First-principles data

G0W0@ωB97X-D3(BJ)//ωB97X-D3(BJ) predicts that gaseous IrI4 (name: iridium tetraiodide) (remark: not checked against measurements) has a binding energy of occupied level 13 (counted from the highest, with levels of like energy grouped) of 12.4 eV, a binding energy of occupied level 14 (counted from the highest, with levels of like energy grouped) of 12.5 eV, a binding energy of occupied level 15 (counted from the highest, with levels of like energy grouped) of 12.6 eV, a binding energy of occupied level 16 (counted from the highest, with levels of like energy grouped) of 12.7 eV, a binding energy of occupied level 17 (counted from the highest, with levels of like energy grouped) of 12.8 eV and a binding energy of occupied level 18 (counted from the highest, with levels of like energy grouped) of 13.1 eV.
G0W0@ωB97X-D3(BJ)//ωB97X-D3(BJ) gives gaseous InCl(NEt2) (name: chloro(diethylamido)indium) (remark: not checked against measurements) a binding energy of occupied level 13 (counted from the highest, with levels of like energy grouped) of 14.3 eV, a binding energy of occupied level 14 (counted from the highest, with levels of like energy grouped) of 15.0 eV, a binding energy of occupied level 15 (counted from the highest, with levels of like energy grouped) of 15.7 eV, a binding energy of occupied level 16 (counted from the highest, with levels of like energy grouped) of 16.4 eV, a binding energy of occupied level 17 (counted from the highest, with levels of like energy grouped) of 16.5 eV and a binding energy of occupied level 18 (counted from the highest, with levels of like energy grouped) of 17.0 eV.
G0W0@ωB97X-D3(BJ)//ωB97X-D3(BJ) gives gaseous MoSCl4 (name: tetrachlorosulfidomolybdenum) (remark: not checked against measurements) a binding energy of occupied level 13 (counted from the highest, with levels of like energy grouped) of 25.4 eV.
G0W0@ωB97X-D3(BJ)//ωB97X-D3(BJ) predicts that gaseous AlH(OEt) (name: ethoxohydridoaluminium) (remark: not checked against measurements) has a binding energy of occupied level 13 (counted from the highest, with levels of like energy grouped) of 24.1 eV and a binding energy of occupied level 14 (counted from the highest, with levels of like energy grouped) of 30.5 eV.
G0W0@ωB97X-D3(BJ)//ωB97X-D3(BJ) gives gaseous MoO(OEt) (name: ethoxooxomolybdenum) (remark: not checked against measurements) a binding energy of occupied level 13 (counted from the highest, with levels of like energy grouped) of 15.1 eV, a binding energy of occupied level 14 (counted from the highest, with levels of like energy grouped) of 16.4 eV, a binding energy of occupied level 15 (counted from the highest, with levels of like energy grouped) of 16.5 eV, a binding energy of occupied level 16 (counted from the highest, with levels of like energy grouped) of 20.8 eV, a binding energy of occupied level 17 (counted from the highest, with levels of like energy grouped) of 24.3 eV and a binding energy of occupied level 18 (counted from the highest, with levels of like energy grouped) of 27.3 eV.
G0W0@ωB97X-D3(BJ)//ωB97X-D3(BJ) predicts that gaseous BCl2(NMe2) (name: dichloro(dimethylamino)borane) has a binding energy of occupied level 13 (counted from the highest, with levels of like energy grouped) of 17.8 eV.
G0W0@ωB97X-D3(BJ)//ωB97X-D3(BJ) predicts that gaseous HNiPr2 (name: diisopropylamine) has a binding energy of occupied level 13 (counted from the highest, with levels of like energy grouped) of 18.8 eV and a binding energy of occupied level 14 (counted from the highest, with levels of like energy grouped) of 19.6 eV.
G0W0@ωB97X-D3(BJ)//ωB97X-D3(BJ) gives gaseous NbF4(OtBu) (name: (tert-butoxo)tetrafluoroniobium) (remark: not checked against measurements) a binding energy of occupied level 13 (counted from the highest, with levels of like energy grouped) of 15.9 eV, a binding energy of occupied level 14 (counted from the highest, with levels of like energy grouped) of 16.2 eV, a binding energy of occupied level 15 (counted from the highest, with levels of like energy grouped) of 16.6 eV, a binding energy of occupied level 16 (counted from the highest, with levels of like energy grouped) of 16.6 eV, a binding energy of occupied level 17 (counted from the highest, with levels of like energy grouped) of 16.7 eV and a binding energy of occupied level 18 (counted from the highest, with levels of like energy grouped) of 17.0 eV.
G0W0@ωB97X-D3(BJ)//ωB97X-D3(BJ) predicts that gaseous TaEtCl (name: chloro(ethyl)tantalum) (remark: not checked against measurements; a ground state's spin is unsure) has a binding energy of occupied level 13 (counted from the highest, with levels of like energy grouped) of 24.6 eV.
G0W0@ωB97X-D3(BJ)//ωB97X-D3(BJ) predicts that gaseous CHF=CH (name: 2-fluorovinyl radical) (remark: not checked against measurements) has a binding energy of occupied level 13 (counted from the highest, with levels of like energy grouped) of 38.1 eV.
G0W0@ωB97X-D3(BJ)//ωB97X-D3(BJ) gives gaseous SiF2(OMe) (name: difluoro(methoxo)silicon) (remark: not checked against measurements) a binding energy of occupied level 13 (counted from the highest, with levels of like energy grouped) of 17.8 eV, a binding energy of occupied level 14 (counted from the highest, with levels of like energy grouped) of 19.5 eV, a binding energy of occupied level 15 (counted from the highest, with levels of like energy grouped) of 23.5 eV, a binding energy of occupied level 16 (counted from the highest, with levels of like energy grouped) of 32.1 eV and a binding energy of occupied level 17 (counted from the highest, with levels of like energy grouped) of 37.5 eV.
G0W0@ωB97X-D3(BJ)//ωB97X-D3(BJ) gives gaseous ZrCp(NH2) (name: amido(cyclopentadienyl)zirconium) (remark: not checked against measurements) a binding energy of occupied level 13 (counted from the highest, with levels of like energy grouped) of 18.0 eV, a binding energy of occupied level 14 (counted from the highest, with levels of like energy grouped) of 22.5 eV, a binding energy of occupied level 15 (counted from the highest, with levels of like energy grouped) of 24.9 eV, a binding energy of occupied level 16 (counted from the highest, with levels of like energy grouped) of 26.8 eV, a binding energy of occupied level 17 (counted from the highest, with levels of like energy grouped) of 34.9 eV and a binding energy of occupied level 18 (counted from the highest, with levels of like energy grouped) of 35.9 eV.
G0W0@ωB97X-D3(BJ)//ωB97X-D3(BJ) gives gaseous Ge(CH2Ph)Cl3 (name: (benzyl)trichlorogermane) a binding energy of occupied level 13 (counted from the highest, with levels of like energy grouped) of 17.8 eV, a binding energy of occupied level 14 (counted from the highest, with levels of like energy grouped) of 19.5 eV and a binding energy of occupied level 15 (counted from the highest, with levels of like energy grouped) of 20.0 eV.
G0W0@ωB97X-D3(BJ)//ωB97X-D3(BJ) gives gaseous IrCp(CO)(CNMe) (name: carbonyl(cyclopentadienyl)(methyl isocyanide)iridium) (remark: not checked against measurements) a binding energy of occupied level 13 (counted from the highest, with levels of like energy grouped) of 15.7 eV, a binding energy of occupied level 14 (counted from the highest, with levels of like energy grouped) of 16.1 eV, a binding energy of occupied level 15 (counted from the highest, with levels of like energy grouped) of 17.6 eV, a binding energy of occupied level 16 (counted from the highest, with levels of like energy grouped) of 18.1 eV, a binding energy of occupied level 17 (counted from the highest, with levels of like energy grouped) of 18.1 eV and a binding energy of occupied level 18 (counted from the highest, with levels of like energy grouped) of 22.6 eV.
G0W0@ωB97X-D3(BJ)//ωB97X-D3(BJ) predicts that gaseous Se(NMe2) (name: (dimethylamido)selenium) (remark: not checked against measurements) has a binding energy of occupied level 13 (counted from the highest, with levels of like energy grouped) of 19.1 eV, a binding energy of occupied level 14 (counted from the highest, with levels of like energy grouped) of 19.6 eV, a binding energy of occupied level 15 (counted from the highest, with levels of like energy grouped) of 22.4 eV, a binding energy of occupied level 16 (counted from the highest, with levels of like energy grouped) of 23.6 eV and a binding energy of occupied level 17 (counted from the highest, with levels of like energy grouped) of 28.8 eV.
G0W0@ωB97X-D3(BJ)//ωB97X-D3(BJ) predicts that gaseous TiCp(NH2)2 (name: diamido(cyclopentadienyl)titanium) (remark: not checked against measurements) has a binding energy of occupied level 13 (counted from the highest, with levels of like energy grouped) of 25.2 eV and a binding energy of occupied level 14 (counted from the highest, with levels of like energy grouped) of 26.9 eV.